formula, symmetry, system, theory, remark, result
IrNb₃, Pm3̄n, "substitutional palladium on the niobium site (PdNb), substituted fraction x = 1/24", HISS, -, density of states within about 0.4 eV of the Fermi level 0.445 states/eV per atom
CoNi₄, I4/m, -, MACE-MPA-0 (machine-learned potential), -, shear modulus (Hill average) 106.0 GPa; Young's modulus (Hill average) 273.9 GPa; elastic constant C11 337.7 GPa; elastic constant C12 148.1 GPa; elastic constant C13 174.1 GPa; elastic constant C33 305.8 GPa
Ni3Ti-type Pd₃Zr, -, -, rev-vdW-DF2, -, density of states within about 0.4 eV of the Fermi level 0.205 states/eV per atom
ordered AlAs₀.₆Sb₀.₄ (010), Cm, thickness t = 6.2 Å, HSEsol, -, electron affinity 4.86 eV
Ge₄Ta₃Zr₂ (010), P2₁/c, thickness t = 6.9 Å, DFT (r2SCAN), -, calculated band gap 0.00 eV
L12 Pt3In, Pm-3m, "V substituting for In, 1 in 8", SOGGA11, -, substitution energy -1.11 eV
BiCa (101̄0), P6₃/mmc, thickness t = 12.6 Å, SG4, doubtful: it includes the strain energy of another functional's geometry, surface energy 0.55 J/m2
C₅Hf₄Ti₄, R3m, "substitutional silicon on the carbon site (SiC) (site 3 of 3), substituted fraction x = 1/10", DFT (r2SCAN), -, substitution energy 2.14 eV
AlV₅, Cmmm, -, PET-MAD-S 1.6 (machine-learned potential), -, formation energy -0.12 eV/atom
tantalum disulfide (TaS₂), R3̄m, "substitutional tin on the tantalum site (SnTa), substituted fraction x = 1/8", DFT (r2SCAN), -, density of states within about 0.4 eV of the Fermi level 0.456 states/eV per atom
La₄Mg₃Y, P4/mmm, -, HSEsol, -, density of states within about 0.2 eV of the Fermi level 1.016 states/eV per atom
MoPdTi₂, Fm3̄m, "neutral nitrogen interstitial (Nᵢ), 32 atoms per supercell", DFT (r2SCAN), -, density of states within about 0.4 eV of the Fermi level 0.583 states/eV per atom